Calculated properties

* Sr2TiMnO6 (space group P4/mmm), +1% uniaxial strain along [100]: LAK (remark: not the ground state; doubtful) electronic density of states near the Fermi level (within about 0.2 eV) 0.025 states/eV per atom, spin polarization near the Fermi level -31.10 %
* Al2CoW (space group No. 123): r2SCAN electronic density of states near the Fermi level (within about 0.2 eV) 0.498 states/eV per atom, mean Fermi speed 4.430 10⁵ m/s
* Cu2HfSi4Zr (space group No. 99), +2% (001) biaxial strain, out-of-plane dimension fixed: PBEsol electronic density of states near the Fermi level (within about 0.2 eV) 0.406 states/eV per atom
* NbSi4W (space group No. 38): PBE electronic density of states near the Fermi level (within about 0.2 eV) 0.601 states/eV per atom
* CaCu5-type lanthanum pentanickel, +1.6% biaxial strain parallel to (0001): PBE electronic density of states near the Fermi level (within about 0.2 eV) 1.020 states/eV per atom, spin polarization near the Fermi level -26.11 %, largest local magnetic moment (spin contribution) 0.310 Bohr magnetons
* Sn4C3Ge (space group P3m1): rev-vdW-DF2 electronic density of states near the Fermi level (within about 0.2 eV) 0.236 states/eV per atom
* CeN2 (space group No. 225), under 6 GPa pressure: r²SCAN+SOC electronic density of states near the Fermi level (within about 0.2 eV) 0.852 states/eV per atom, mean Fermi speed 3.359 10⁵ m/s
* SnGe3 (space group P3m1), +0.5% biaxial strain in the (11-20) plane: r2SCAN electronic density of states near the Fermi level (within about 0.2 eV) 0.047 states/eV per atom, elastic strain energy 0.429 meV atom⁻¹, mean in-plane normal stress in the tension-positive convention 0.702 GPa
* copper peroxide (CuO2) (space group No. 63), under 10 GPa pressure: r²SCAN+D3(BJ) electronic density of states near the Fermi level (within about 0.2 eV) 0.775 states/eV per atom
* CHf4N3 (space group No. 221): LDA electronic density of states near the Fermi level (within about 0.2 eV) 0.271 states/eV per atom
* Cu2GaIr (space group No. 225), under 10 GPa pressure: TPSS electronic density of states near the Fermi level (within about 0.2 eV) 0.423 states/eV per atom, mean Fermi speed 7.141 10⁵ m/s
* GeMoSi (space group No. 107), +2.4% biaxial strain parallel to (001): LDA (remark: doubtful: the average over energy may be far from the value at the Fermi level itself, and can even change the other way) electronic density of states near the Fermi level (within about 0.2 eV) 0.109 states/eV per atom
* A15 V3Si (space group Pm-3n), +1% biaxial strain in the (111) plane, other dimensions held: r2SCAN electronic density of states near the Fermi level (within about 0.2 eV) 1.440 states/eV per atom, elastic strain energy 3.483 meV atom⁻¹, mean in-plane normal stress in the tension-positive convention 4.295 GPa
* GaIn2S3 (space group No. 71), +1.5% biaxial strain parallel to (001): r2SCAN electronic density of states near the Fermi level (within about 0.2 eV) 0.270 states/eV per atom, elastic strain energy 2.750 meV atom⁻¹, mean in-plane normal stress in the tension-positive convention 1.474 GPa
* GaGe2ScSe5 (space group No. 156): vdW-DF-cx (remark: doubtful) electronic density of states near the Fermi level (within about 0.2 eV) 0.112 states/eV per atom
* NaZn2Al2 (space group I4/mmm): PBE electronic density of states near the Fermi level (within about 0.2 eV) 0.368 states/eV per atom